First-principles data

When the perfect screw dislocation in gallium(III) antimonide (F-43m) (Burgers vector 1/2⟨110⟩, line along ⟨110⟩, core structure: glide set, reconstructed with a double period, dipole array with cores 21 Å apart) is calculated with dielectric-dependent r²SCAN hybrid on r²SCAN geometries (remark: the same calculation in r2SCAN missed its lab check; the lowest core is split in two, so its energy depends on the cell), the ΔE_core per unit dislocation length, referenced to the core configuration most stable in r2SCAN is 0.045 eV/Å.